Calculated properties

According to PBE+D3(BJ), HfVS4 (P-3m1) (+1% biaxial strain in the (0001) plane) has a net magnetic moment μ of 0.2 μ_B/atom.
At the DFT (PBE) level, Eu3FeO (Pm-3m, cubic) shows a net magnetic moment μ of 4.7 μ_B/atom.